Simulation summary

According to r2SCAN meta-GGA, migration of the oxygen interstitial in Ag in Fm-3m, cubic (at the highest-energy saddle point for 3D diffusion, O coordinated by 4 Ag) has a d_min(O-Ag) of 2.10 Å, a shortest distance from O to any Ag site of the undistorted host lattice of 1.68 Å and a jump length of O of 1.77 Å.